LAK on r2SCAN geometries gives an O atom (bonded to 3 In; 2.91 Å from the defect) at an O vacancy holding one H (charge +1; as H on metal; the missing O was bonded to 3 In and 1 Ga; nearest metals Ga at 1.9 Å, In at 2.2 Å, In at 2.4 Å, In at 2.6 Å and Zn at 3.3 Å) in low-density amorphous structure of InGaZnO4 at 5.53 grams per cubic centimetre (remark: such values missed their lab check; a learned potential made the glass; includes a lasting rearrangement of the glass) a ¹⁷O quadrupole coupling constant (C_Q) of 4.74 MHz.